{"compound": "CO adsorbed on amorphous Si3N4 with 4.3 NH2 and 4.3 NH per nm²", "system": "adsorbed as the whole molecule, 0.86 per square nanometre", "method": "ωB97M-V//r2SCAN+rVV10", "remark": "not checked against measurements; one small patch, and a learned potential made the glass; the surface is metastable, as it has a lower form; at best metastable, as a reacted form is lower in r2SCAN+rVV10", "adsorption energy (negative if bound) [eV]": -0.25}
{"compound": "SiH3N(CH3)2_ads → N(CH3)2_ads + SiH3_ads step on the Ru/Si-terminated surface of CsCl-type RuSi(110)", "method": "harmonic transition-state theory on optB88-vdW//rev-vdW-DF2", "remark": "the same calculation in rev-vdW-DF2 missed its lab check on barriers; the saddle has no imaginary mode on a rigid slab; it probably has a faster way to split", "log10 of the forward rate constant in s⁻¹ (200 °C)": 2.9, "log10 of the forward rate constant in s⁻¹ (300 °C)": 4.8, "log10 of the forward rate constant in s⁻¹ (400 °C)": 6.0, "log10 of the backward rate constant in s⁻¹ (300 °C, per site at unit coverages)": 8.8, "log10 of the reaction probability per collision from the gas (300 °C)": 0.0}
{"compound": "gaseous TaCl5 in the saturated vapor over solid Ta2Cl10", "system": "molecular crystal, SG C2/m, 3 f.u./primitive cell", "method": "PBE0-D4//rev-vdW-DF2", "remark": "the same calculation in rev-vdW-DF2 missed its lab check on differences between like compounds; melting and decomposition are ignored", "mole fraction (at the temperature where the vapor pressure is 1 Torr)": 1}
{"compound": "Mo substituting for Se beside an empty Se site in the other Se sublayer of an unsupported 2H-MoSe2 monolayer", "method": "rev-vdW-DF2", "remark": "its spin or shape changed in this method; such values missed their lab check", "transition level above valence band (-1/-2) [eV]": 2.08, "transition level below conduction band (-1/-2) [eV]": -0.59, "transition level relative to the vacuum level (-1/-2) [eV]": -3.45}